Calculated properties

| formula | symmetry | case | functional | remark | result |
|---|---|---|---|---|---|
| Si-terminated TaSi2(10-12) slab with one Nb atom substituted for Si in its uppermost atomic plane | - | - | rev-vdW-DF2 | this method missed its lab check on pure metals | ΔE_sub (Nb from Nb(s), Si to Si(s)) 1.83 eV; segregation energy ΔE_seg referenced to a like site 4.2 Å beneath the surface (negative values favour this site) -0.02 eV |
| theta-Al2O3 (-201) slab model (space group C2/m, 4 cation layers, no substrate) | - | indices defined for lattice constants 11.8, 2.9, 5.6 Å, nothing adsorbed | r2SCAN+rVV10 | not checked against measurements; the k-mesh can miss a band edge | bulk-referenced electron affinity (average of the two surfaces) 2.32 eV |
| bare Ni(111) substrate | - | ordered monolayer of C6H6O (R-OH → RO* + ½ H2, R = phenyl), molecular coverage 3.85 nm⁻², 2 per periodic cell | optB88-vdW on rev-vdW-DF2 geometries | this kind of calculation missed its lab check; such changes were mostly too negative; noisy by about 0.05 eV; a ring has leant over, and binds through its carbons | ΔWF upon coating -1.40 eV |
| monoclinic ZrO2 | P21/c | Pd on Zr's site, charge +2, spin 1, about C1 symmetry, nucleus: O with 3 Zr at 2.17 to 2.25 Å, 2.61 Å from the atom with the most spin | HSE06 hybrid DFT | a lower, rearranged state exists | isotropic ¹⁷O HFCC -24.2 MHz; A_dip(¹⁷O) (A∥ = A_iso + 2A_dip) -61.7 MHz; oxygen-17 quadrupole coupling constant (QCC) -13.6 MHz; asymmetry parameter η 0.03; spin density integrated over the atom's Voronoi cell 0.812 electrons; s contribution to the site's PAW-sphere spin magnetisation 0.012 electrons |
| formation of PtOCl2(CO)2 and N2 from PtCl2(CO)2 and N2O by gas-phase O-atom transfer | - | - | PBE0-D3(BJ)//ωB97X-D3(BJ) | the same calculation in ωB97M-V missed its lab check on activation energies; a lower saddle may exist; strong spin-orbit coupling is left out; a far lower saddle may exist | ΔH‡(298 K) relative to separated reactants on the triplet surface 307.8 kJ mol⁻¹ |
| amorphous Ga-Zn-O with Ga:Zn = 2:1 | - | O vacancy holding one H (charge 0; as H on metal; the missing O was bonded to 3 Ga; nearest metals Ga at 1.7 Å, Ga at 2.0 Å, Ga at 2.0 Å, Zn at 3.5 Å and Ga at 3.5 Å) | r2SCAN meta-GGA | not checked against measurements; a learned potential made the glass; this form is never the stable one in HSE06 | standard deviation of the full EPR spectrum due to In, Ga and H hyperfine splittings 92.6 mT; second-moment width √M_2 of the full In, Ga and H ESR hyperfine envelope omitting the nucleus with the largest share of M_2 30.9 mT; normalized participation ratio of the spin density (~170-atom cell) 0.044 |
| reaction Al(CH3CH(CH2)CH3)2(Me-amd)* → Al(CH3CH(CH2)CH3)2* + Me-amd* on Al-terminated Ni2Al3(10-11) | - | Me-amd: N,N'-dimethylacetamidinate | rev-vdW-DF2 | this method puts whole depositions too far uphill | reaction energy for separately adsorbed reactants and products -0.33 eV |
| a bilayer of MoSSe (Se-Mo-S from the bottom) on MoSSe (S-Mo-Se from the bottom) in AbA BcB stacking | - | at -4% biaxial strain, sites lettered from the bottom, anions in capitals | rev-vdW-DF2 | not checked against measurements | electrostatic potential difference (vacuum above minus vacuum below) -22.9 mV; interlayer shear mode of rigid layers 17.4 1/cm; LB mode frequency (rigid-layer approximation) 31.4 1/cm; energy difference between the two topmost valence bands at K 29 meV; V_top − V_bottom (mean electrostatic potential at each layer's atoms) -19.4 mV |
| β-Ga2O3 | C2/m | Li on Ga's site next to interstitial H, charge 0, spin 1/2, on the Ga site with 4 O at a mean 1.84 Å, about C1 symmetry, nucleus: O with 2 Ga at 1.89 to 2.00 Å and 1 Li at 1.90 Å, with the most spin | HSE06 hybrid DFT | - | PAW-sphere p spin population of the atom 0.666 electrons |
| AlSb | F-43m | Mg on Al's site at the Al core of the 30° Shockley partial, Burgers vector 1/6⟨112⟩, line along ⟨110⟩, glide plane (111), core structure: glide set, with its core atoms paired along the line, one defect per 17.5 Å of line | HSE06 on r2SCAN geometries | the same calculation in r2SCAN missed its lab check in Si; includes the potential of a charged line, which depends on the cell | defect–dislocation binding energy at E_F = E_V + 0.28 eV, positive for attraction 0.92 eV; defect–dislocation binding energy at E_F = E_V + 1.35 eV, positive for attraction 0.15 eV |
| F-43m AlSb with [Te_Sb] = 1.1×10²¹ cm⁻³ (6.25% of Sb sites) | - | periodic doping, neutral charge state, lattice vectors held at pristine r2SCAN+rVV10 values, SOC off | HSE06 on r2SCAN geometries | this method missed its lab check | electron optical mass (pristine host, rigid-band model, same carrier concentration) 0.386 m_e; unscreened plasma frequency ħω_p (rigid-band model of the undoped host, same electron density) 1.96 eV |
| an O vacancy in amorphous Sn-Zn oxide (Sn:Zn = 2:1) | - | - | DD-PBE0 | a learned potential made the glass; not checked against measurements; some of its traps are shallow in r2SCAN, and may ionise in a larger cell | spread (1σ) of the +2/0 defect transition level over sites 0.46 eV; spread (1σ) of the +2/0 defect transition level over sites, once any downhill hop has occurred in each charge state 0.45 eV; SD over sites of the +2/0 charge transition level, without a site change between charge states 0.26 eV |
| CH3CH2NHCH3(ads) → CH3CHNHCH3(ads) + H(ads) on CoSi2(110) with mixed Co/Si termination | - | - | r2SCAN+rVV10//rev-vdW-DF2 | the same calculation in rev-vdW-DF2 missed its lab check | E_TS − E_IS, with the adsorbed reactant as initial state 0.85 eV; apparent activation barrier, referenced to the gas-phase reactant -0.51 eV |
| layered hexagonal AlN (layers constrained to be planar) co-doped with 2.08% Ca on the cation sublattice and 2.08% O on the anion sublattice | - | zero pressure, one Al47CaN47O SQS | r2SCAN meta-GGA | not checked against measurements | ΔE vs. wurtzite (B4) 224.0 meV per formula unit |
| In2O3 in the amorphous phase | - | O atom (bonded to 4 In; 3.97 Å from the defect) at interstitial H (charge -1; as a hydroxyl; nearest metals In at 2.4 Å, In at 2.6 Å, In at 2.6 Å, In at 2.9 Å and In at 2.9 Å) | LAK on r2SCAN geometries | such values missed their lab check; a learned potential made the glass; it may ionize in a larger cell; metals trap two of the electrons, and in HSE06 such forms are almost never as stable as charge +1; includes a lasting rearrangement of the glass; the sign means little, as η is near 1 | ¹⁷O quadrupole coupling C_Q (eQV_zz/h) -1.54 MHz |
| lone cesium atom on a free-standing one-layer 1T-ZrS2 membrane with one missing S atom in the top face | - | - | HSE06+rVV10 on r2SCAN+rVV10 geometries | not checked against measurements | crossing barrier from the upper face to the lower face, with the landed adatom as initial state 4.99 eV; E_a for penetration of the sheet from below, from the landing site 5.04 eV |
| monoclinic HfO2 | #14 | S-vacancy pair (S_O–V_O), 3-fold Hf-coordinated O site (mean distance 2.08 Å) and 3-fold Hf-coordinated O site (mean distance 2.08 Å), total magnetic moment 0 μB for q = 0 and 1 μB for q = -1, metastable configuration for q = 0 | HSE06 hybrid DFT | one charge is never the lowest (negative U); such energies were too low in their lab check | vertical electron photoionization energy of the defect in charge state -1 1.24 eV |
| 2-atom Mn nucleus on a Mo(110) substrate | - | lowest in energy among the flat-lying isomers | r2SCAN+rVV10 | - | shortest Mn-Mn bond length in the cluster 2.85 Å; shortest bond length to surface Mo 2.59 Å; Q_Bader of the cluster 0.38 e; sum of the Hirshfeld spin moments of the cluster atoms 8.6 μ_B; adhesion energy from a single-point free-cluster reference at the supported geometry (positive if bound) 6.34 eV |
| the gas-phase protolysis Sn(CH3)3F + HF → Sn(CH3)2F2 + CH4 | - | - | transition-state theory with Eckart tunneling on PBE0-D3(BJ)//ωB97X-D3(BJ) | the same calculation in ωB97M-V missed its lab check on rates | log10(k_∞/cm³ molecule⁻¹ s⁻¹) at 100 °C -22.4; log10(k_∞/cm³ molecule⁻¹ s⁻¹) at 200 °C -20.5; log10(k_∞/cm³ molecule⁻¹ s⁻¹) at 300 °C -19.2; log10(k_∞/cm³ molecule⁻¹ s⁻¹) at 400 °C -18.2 |
| AlN(10-10) slab with a single H adsorbed on every top-layer N and a single NH2 on every top-layer Al | - | band of the N-H stretch of weakly hydrogen-bonded NH bonded to three Al (one mode per cell) at the reacting site before the step N-H* + N-Hf(NH2)3* → (N)2Hf(NH2)2* + NH3 (earlier: HfCl4 binds at N-H and loses Cl as HCl, then NH3 replaces the grafted group's Cl with NH2, releasing HCl (three times)), slab model with a cell area of 0.9 nm² | r2SCAN+rVV10 | - | bond length averaged over the stretching bonds 1.026 Å; interatomic force constant along the bond axis, from the Cartesian Hessian 37.7 eV/Å²; length of the H···N hydrogen bond 2.57 Å |
| nitrogen substituting for oxygen near the interface of amorphous HfO2 on amorphous InGaZn4O7 | - | 6.5 Å into the amorphous InGaZn4O7 from interface 2, at a site bonded to 1 Ga + 1 In + 2 Zn, Fermi level at the VBM of amorphous InGaZn4O7, against N2 molecules and O2 molecules | HSE06 hybrid DFT | one site in one model; includes a wider rearrangement of the stack; not converged with the cell's size; an unsure charge correction; not checked against measurements | ΔH_f (q = +5) -5.17 eV; ΔH_f (q = +4) -2.58 eV; ΔH_f (q = +3) -0.76 eV |
| adsorbate-free Pd(111) | - | C atom (bonded to H, 2 C and Ru; C-C 1.44 to 1.48 Å, C-Ru 2.14 Å; one of 2 alike) of intact adsorbed Ru(EtCp)2, areal coverage of 0.95 per square nanometer | PBEsol ΔSCF on r2SCAN+rVV10 geometries | not checked against measurements; partly dissociated, with a bond stretched by over 18% | core-level C 1s binding-energy shift (relative to C bonded to H, 2 C and Ru in gaseous Ru(EtCp)2, a mean over 2 such atoms, after adding the adsorbate-free surface's work function) -0.51 eV |
| (110)-oriented rock-salt MgO/ZnO superlattice | - | 1/1 cation monolayers per period, no external stress, P4/mmm phase, a ≤ b in pseudocubic notation | DFT-LDA | not checked against measurements | unit cell parameter a 4.194 Å; cell parameter along the b axis 4.194 Å; c-axis lattice constant 4.186 Å; cell volume per formula unit 18.41 Å³ |
| amorphous In-Ga oxide (In:Ga = 2:1) | - | In atom (bonded to 6 O; to 4 O without the defect; 2.80 Å from the defect) at interstitial H (charge +1; as a hydroxyl; nearest metals In at 2.6 Å, In at 2.8 Å, In at 2.8 Å, Ga at 3.3 Å and In at 3.6 Å) | r2SCAN meta-GGA | not checked against measurements; a learned potential made the glass; without the cell's charged background, about 0.2 eV higher per unit of positive charge; with the core hole its sign may differ | ΔE_B(In 1s, initial state) with respect to the pristine-film In average -0.06 eV; initial-state In 1s core-level shift (CLS) from the same atom's binding energy in the pristine structure -0.14 eV |